1. OH⁻-mediated Si–Ge bond scission in the SiGe model cluster Si(GeH$_3$)(OH)$_2$-GeH$_3$ in water, 3 further explicit waters, etchant at 1 mol/L, associative path: LC-ωPBE-D3(BJ)/SMD//B3LYP-D4 (remark: this method missed its lab check) Gibbs energy of the reactant complex relative to the separated reactants (25 °C) -4.2 kJ/mol, Gibbs energy of the first transition state relative to the separated reactants (Si-O forms, 25 °C) 48.3 kJ/mol, Gibbs energy of the first intermediate relative to the separated reactants (adduct, 25 °C) 14.7 kJ/mol, Gibbs energy of the second intermediate relative to the separated reactants (with the bond broken and a new group on the center, 25 °C) -21.1 kJ/mol, Gibbs energy of the third transition state relative to the separated reactants (H transfer, 25 °C) -10.1 kJ/mol, Gibbs energy of the product complex relative to the separated reactants (25 °C) -99.1 kJ/mol
2. the aqueous cleavage of the Hf-N bond of Hf(NH2)3-NHHf(NH2)3 (a cluster model of a nitrogen-rich nitride of Hf) by H3PO4, 3 further explicit waters, etchant at 1 mol/L, a path on which the metal first binds the new group: PBE0-D3(BJ)/SMD//B3LYP-D4 (remark: this method missed its lab check; includes the metal's uptake of water; the metal may hold too few waters; forms with a further bridge, which can be much lower, were left out) Gibbs energy of the reactant complex relative to the separated reactants (25 °C) -440.2 kJ/mol, Gibbs energy of the first transition state relative to the separated reactants (Hf-O forms, 25 °C) -434.0 kJ/mol, Gibbs energy of the first intermediate relative to the separated reactants (with the bond whole and a new group other than water on the metal, 25 °C) -540.4 kJ/mol, Gibbs energy of the second transition state relative to the separated reactants (H transfer, 25 °C) -501.0 kJ/mol, Gibbs energy of the second intermediate relative to the separated reactants (with the bond whole and a new group other than water on the metal, 25 °C) -533.8 kJ/mol, Gibbs energy of the third transition state relative to the separated reactants (Hf-O forms, 25 °C) -514.4 kJ/mol
3. HF attack on SiH(OH)$_2$–OSiH$_3$ (molecular model of hydridosilsesquioxane) in water with cleavage of the Si–O bond, 3 further explicit waters, etchant at 1 mol/L, associative path: DLPNO-CCSD(T)/CBS//B3LYP-D4 plus ωB97M-V/SMD solvation (remark: this method missed its lab check) Gibbs energy of the reactant complex relative to the separated reactants (25 °C) 24.0 kJ/mol, Gibbs energy of the first transition state relative to the separated reactants (Si-F forms and H transfer, 25 °C) 62.4 kJ/mol, Gibbs energy of the first intermediate relative to the separated reactants (adduct, 25 °C) 48.3 kJ/mol, Gibbs energy of the second intermediate relative to the separated reactants (adduct, 25 °C) 39.1 kJ/mol, Gibbs energy of the product complex relative to the separated reactants (25 °C) 12.7 kJ/mol
4. the aqueous cleavage of the Si-O bond of Si(OH)3-OSiH3 (a cluster model of SiO2) by F⁻, 4 further explicit waters, etchant at 1 mol/L, associative path: PBE0-D3(BJ)/SMD//B3LYP-D4 (remark: this method missed its lab check) Gibbs energy of the reactant complex relative to the separated reactants (25 °C) 2.9 kJ/mol, Gibbs energy of the first transition state relative to the separated reactants (Si-F forms, 25 °C) 41.8 kJ/mol, Gibbs energy of the intermediate relative to the separated reactants (adduct, 25 °C) 23.8 kJ/mol, Gibbs energy of the second transition state relative to the separated reactants (Si-O breaks, 25 °C) 56.5 kJ/mol, Gibbs energy of the product complex relative to the separated reactants (25 °C) 15.2 kJ/mol